First-principles data

hafnium(IV) silicate (HfSiO<sub>4</sub>) (I4<sub>1</sub>/amd), potassium on the hafnium site (K<sub>Hf</sub>); DD-RSH-CAM (remark: this charge state isn't settled); r<sub>min</sub>(K–O), charge state q = +1: 2.26 Å; displacement of K from the lattice site in charge state +1: 0.18 Å; r<sub>min</sub>(K–O), charge state q = -1: 2.29 Å; displacement of K from the lattice site in charge state -1: 0.20 Å; r<sub>min</sub>(K–O), charge state q = -2: 2.33 Å; displacement of K from the lattice site in charge state -2: 0.04 Å
ferroelectric lithium metaniobate, potassium at an interstitial site (K<sub>i</sub>); DFT-r2SCAN (remark: this charge state isn't settled); r<sub>min</sub>(K–O), charge state q = 0: 2.29 Å
dysprosium sesquioxide (Dy<sub>2</sub>O<sub>3</sub>) (Ia-3), potassium at an interstitial site (K<sub>i</sub>); DFT-HSE06; r<sub>min</sub>(K–O), charge state q = 0: 2.41 Å